Task: estimate the r2SCAN+rVV10 result for rhombohedral CeIClF [No. 160].
Answer: heat of formation -2.95 eV/atom